Formula, Case, Method, Remark, Bond length d(Mo-O) [Å], Length of the shortest molybdenum–molybdenum bond [Å], Longest Mo-Mo bond distance [Å], Length of the Mo-I bond to the adsorbed species [Å]
"Mo(110)-(2×1)-O (θ = 1/2, 3-fold hollow sites)", "surface Mo atom (bonded to O and 10 Mo, and to I of the adsorbate; 1.1 Å below the adsorbate-free surface's top heavy atom; one of 4 alike) beside reacted SiH2I2 (split into SiH2 (on O) and 2 × I (on Mo)), adsorbate coverage of 0.89 per nm²", r²SCAN+rVV10, other products may be lower, 2.07, 2.59, 3.25, 2.97